First-principles data

r²SCAN gives stannite-type copper zinc silicon selenide a powder d_eff of 26.0 pm/V, a maximum second-order NLO coefficient d for co-polarized fundamental and SH waves of 35.5 pm/V and a Miller's delta of 0.064 pm/V.
r2SCAN+rVV10 gives trigonal Mn2Ga2Se5 [P-3m1] (T/K = 300) a lattice contribution to the thermal conductivity of 2.9 W/(m·K), a lattice thermal conductivity κ_pure of isotopically pure material of 3.0 W/(m·K), a lattice thermal conductivity at a grain size of 100 nm of 2.1 W/(m·K), a lattice contribution to the thermal diffusivity of 1.7 mm²/s, a CV per unit volume of 1.72 MJ/(m³ K) and a heat-capacity-weighted anharmonic phonon linewidth as a percentage of frequency of 3.3.
r²SCAN predicts that orthorhombic NbVP [Pnma] has a Drude plasma energy of 4.2 eV, a square root of the mean-square Fermi velocity of 0.40 ×10⁶ m/s, an Allen–Dynes logarithmically averaged phonon energy of 23 meV, an Allen–Dynes root-mean-square phonon frequency ω2 of 27 meV, an Eliashberg function moment 2∫ω α²F(ω) dω of 420 meV² and a λ-weighted median phonon energy of 21 meV.
r2SCAN+rVV10 and r2SCAN predicts that Ca2CdAs2 [Cmc21] has a maximum longitudinal piezoelectric stress coefficient of 0.87 C/m², a piezoelectric coefficient d33 maximized over crystal orientation of 26.7 pC/N, a max. piezo charge constant d (shear mode) of 34.0 pC/N, a magnitude of dh of 10.4 pC/N, an effective g33 along the optimum direction of 140 mV m/N and a highest electromechanical coupling constant K² (thickness mode) of 8.3 %.